Simulation summary

We ran MACE-MPA-0 (machine-learned potential) on Rb2NbBr6 (space group C2/m) and found that its B0 is 8 GPa.
When hexagonal FeS (space group P-6m2, No. 187) (at 6 GPa) is calculated with r2SCAN meta-GGA (remark: not the ground state), the net magnetization is 1.9 Bohr magnetons per atom.
When Mg8SeTe7 (space group R3m) is calculated with MACE-MPA-0 (machine-learned potential), the formation energy from the elements is -0.9 eV/atom.
When orthorhombic YCo2B2 (space group Fddd, No. 70) is calculated with MACE-MPA-0 (machine-learned potential), the formation energy from the elements is -0.5 eV/atom.
When triclinic ordered SnS1.5Se0.5 (space group P-1, No. 2) (biaxial ε∥ = -1.2%, (001) plane) is calculated with r2SCAN+D3(BJ), the calculated band gap Eg is 1.0 eV.
When tetragonal HfSi5N8 (space group I-4, No. 82) is calculated with PET-OMAD-S (machine-learned potential), the average volume per atom is 11 Å3/atom.
We ran rVV10 on monoclinic ordered TiS0.5Se1.5 (space group P2/m, No. 10) and found that its mass density is 4.567 g/cm³, its avg. NN distance rNN is 2.525 Å, its a-axis length is 6.042 Å, its lattice parameter b is 3.493 Å, its lattice parameter c is 12.57 Å and its lattice angle β of the conventional cell is 91.12 deg.
When orthorhombic Nb5Ni (space group Cmmm, No. 65) is calculated with WC, the DOS near EF (about ±0.2 eV) is 1.015 states/eV per atom.
When cubic CrMn2Ni (space group Fm-3m, No. 225) is calculated with RPA@PBEsol (remark: doubtful: it includes the strain energy of another functional's geometry), the formation energy from the elements is 0.0 eV/atom.
When tetragonal Sr2HfTiO6 (space group P4/mmm, No. 123) (at 7.5 GPa) is calculated with HSE06 hybrid DFT, the average volume per atom is 12 Å3/atom.
When tetragonal NpNi2Si2 (space group I4/mmm, No. 139) is calculated with PET-OMat-S (machine-learned potential), the average volume per atom is 15 Å3/atom.
When hexagonal SrPdP (space group P63/mmc, No. 194) is calculated with AM05, the average volume per atom is 22 Å3/atom.
We ran HSE06 hybrid DFT on trigonal PbHgZn2Se4 (space group P3m1, No. 156) and found that its average volume per atom is 28 Å3/atom.
We ran PBEsol+U+SOC on cubic La3PbB (space group Pm-3m, No. 221) and found that its calculated band gap Eg is 0.0 eV.
When rhombohedral TiMoSi6C8 (space group R3m, No. 160) (at 20 GPa) is calculated with r2SCAN meta-GGA, the volume change is -7.623 %.
When NiRu7 (space group P-6m2) (-1% biaxial strain in the (10-10) plane) is calculated with r2SCAN meta-GGA, the reflectance (589 nm) is 69.86 %, the refractive index at a wavelength of 589 nm is 4.902, the extinction coefficient at 589 nm is 5.497, the refractive index at a wavelength of 193 nm is 0.785 and the extinction coefficient at 193 nm is 2.691.